First-principles data

Task: estimate the PBEsol result for a neutral germanium vacancy defect (site 9 of 12) in SnGe12Si (space group R3m, #160) (supercell size: 42 atoms, reference: pure elements) (remark: doubtful: it relaxed to a cell whose proportions differ from the given one's by over 8%).
Answer: formation energy 2.34 eV

Q: What does PBEsol give for a neutral barium vacancy defect (site 4 of 4) in Ba7Sb4O (space group C2/m, #12) (supercell size: 36 atoms, reference: pure elements)?
A: The formation energy is 3.17 eV.

Q: What does r2SCAN give for a neutral tantalum antisite on the tungsten site in Ta-W compound Ta5W (space group Cmmm, #65) (Ta-rich limit, 24-atom supercell)?
A: The formation energy is 0.04 eV.

Task: estimate the LDA result for a neutral hydrogen interstitial in CdHg5STe5 (space group Cm, #8) (supercell size: 36 atoms, reference: pure elements) (remark: doubtful: it includes the strain energy of another functional's geometry).
Answer: formation energy 0.15 eV

Task: estimate the PET-MAD-S 1.6 (machine-learned potential) result for a neutral selenium antisite on the tellurium site in Zn4S2SeTe (space group P-4m2, #115) (supercell size: 32 atoms, reference: pure elements).
Answer: formation energy -0.72 eV

Q: What does PET-MAD-S 1.6 (machine-learned potential) give for a neutral F interstitial in MgY2S4 (space group Cmc21) (42-atom cell, from the pure elements)?
A: The formation energy is -2.76 eV.

Q: What does MACE-MPA-0 (machine-learned potential) give for a neutral Pd vacancy (site 2 of 7) in Pd13In3 (space group Amm2) (32-atom cell, Pd-rich)?
A: The formation energy is 1.22 eV.

Task: estimate the PBEsol result for a neutral lanthanum antisite on the palladium site in La-Pd-Au-Sn compound LaPdAuSn2 (space group P-1, #2) (supercell size: 30 atoms, reference: pure elements).
Answer: formation energy 2.74 eV

Q: What does PET-OMat-S (machine-learned potential) give for a neutral ruthenium vacancy defect in scandium ruthenium nickel silicide ScRuNiSi2 (space group I-4m2, #119) (supercell size: 25 atoms, reference: pure elements)?
A: The formation energy is 1.56 eV.

Q: What does HSE06 give for a neutral Zr-on-Nb antisite in Zr3NbAl2C2 (space group P3m1) (32-atom cell, from the pure elements) (remark: doubtful: it includes the strain energy of another functional's geometry)?
A: The formation energy is -0.41 eV.

Q: What does PBEsol give for a neutral native copper interstitial in Co-Ag-Cu-Al compound Co2AgCu2Al5 (space group Cm, #8) (supercell size: 30 atoms, reference: pure elements)?
A: The formation energy is -0.13 eV.

Q: What does PBEsol give for a neutral bismuth vacancy defect (11-fold site) in barium bismuth oxide Ba4Bi2O (space group P2_1/m, #11) (supercell size: 28 atoms, reference: pure elements)?
A: The formation energy is 3.00 eV.